First-principles data

## CaCuAl (I4/mmm, tetragonal), neutral Ca vacancy (V_Ca), 30 atoms per supercell, pure elements as reference
LDA results
remark: doubtful: it includes the strain energy of another functional's geometry
E_f: 2.91 eV

## Zn2BiSbO6 (R-3), neutral Zn vacancy, 40-atom cell, from the pure elements
PBEsol results
E_f: 4.41 eV